Within r2SCAN+rVV10, antipolar orthorhombic (Pbca) HfO2 with Si on 12.5% of the cation sites, with the dopants clustered on neighbouring sites (stress-free, Hf28Si4O64 cell) (remark: not checked against measurements) is found to have a min(a_pc, b_pc, c_pc) of 4.961 Å, an intermediate pseudo-cubic cell parameter of 5.011 Å and a longest edge of the pseudocubic cell of 5.175 Å.
Within PBEsol, the B step (close-packed, with a triangular microfacet) on the (111) surface of Rh in Fm-3m (unreconstructed, monatomic step, from vicinal (331), terrace width 5.4 Å) is found to have a decrease in step formation energy per step period upon structural relaxation of 86 meV, a number of extra broken bonds per step period relative to the terraces (3.20 Å cutoff) of 2, a period along the step edge of 2.67 Å and a height difference between adjacent terraces of 2.18 Å.
Within CCSD(T)//PBE0-D3(BJ), the gas-phase reaction Al(OEt)3 + HF → AlF(OEt)2 + EtOH (remark: not checked against measurements) is found to have a reaction enthalpy ΔH_r at T = 298 K of -45.6 kJ/mol.
formation of the CrO⁻ product ion from gas-phase CrO(OH)⁻ by OH loss was studied in ωB97M-V//ωB97X-D3(BJ) (remark: not checked against measurements; a ground state's spin is unsure), where its 0 K dissociation energy equals 4.55 eV.